the reaction MoOF4(g) + 19/9 CH3CH(CH3)OH(g) → Mo(s) + 2 CH3C(CH3)O(g) + 1/3 CO2(g) + 4/9 H2O(g) + 4 HF(g) was studied in ωB97M-V with measured sublimation enthalpies (remark: this method missed its lab check), where its enthalpy change of the reaction at 298 K equals 1.15 eV.
the reaction Ru(CH2CHCH2)2(cod)(g) + 39/2 O2(g) → Ru(s) + 14 CO2(g) + 11 H2O(g) (cod: 1,5-cyclooctadiene) was studied in ωB97M-V with measured sublimation enthalpies (remark: this method missed its lab check), where its enthalpy change of the reaction at 298 K equals -85.37 eV.